Simulation summary

r2SCAN meta-GGA run on LaC6N9 in Cmcm finished: average volume per atom = 15.1 Å^3/atom
r2SCAN meta-GGA run on Zn3PdZr3 in Imm2 finished: plasma energy = 2.76 eV, root-mean-square Fermi velocity = 2.68 ×10⁵ m/s, interconnect figure of merit ρλ = 18.9 ×10⁻¹⁶ Ω m², minimum plasma energy ħω_p = 1.77 eV, highest plasma frequency ωp in any direction = 3.18 eV, best-axis ρλ = 14.6 ×10⁻¹⁶ Ω m²